CsBiOF2 (C2/m) | r2SCAN | magnetic moment per atom 0.0 μB/atom
NaLiBa2F6 (I4/m) | r2SCAN | magnetic moment per atom 0.0 μB/atom
NiTi4N3 (P63/mmc) | PBE | magnetic moment per atom 0.0 μB/atom
TlCrCl3 (I4/m) | PBE | magnetic moment per atom 0.0 μB/atom
Na4Mo5O16 (I4/mmm) | r2SCAN (remark: the magnetic order is undecided) | magnetic moment per atom 0.0 μB/atom
Sr2PBr (R-3m) | HSEsol | magnetic moment per atom 0.0 μB/atom
ZnBeGe2N4 (Pm) | r2SCANh | magnetic moment per atom 0.0 μB/atom
NaFe2As2 (I4/mmm) | r2SCAN | magnetic moment per atom 0.0 μB/atom
Tl3CrO3 (P6_3/m) | r2SCAN | magnetic moment per atom 0.0 μB/atom
PbBi2TiO6 (Cmc2_1) | r2SCAN | magnetic moment per atom 0.0 μB/atom
Ba2CuAgBi2 (P-6m2) | HSE06 | magnetic moment per atom 0.0 μB/atom
CaCo2B2 (I4/mmm) | r2SCAN | magnetic moment per atom 0.0 μB/atom
Rh3In11 (Pm) | r2SCAN | magnetic moment per atom 0.0 μB/atom
LiLaO2 (P2_1/c) | r2SCAN | magnetic moment per atom 0.0 μB/atom
Cu3PSe3S (Pmn21) | r2SCAN+rVV10 | magnetic moment per atom 0.0 μB/atom
Lu2AuO2F3 (R-3m) | HSE06 | magnetic moment per atom 0.0 μB/atom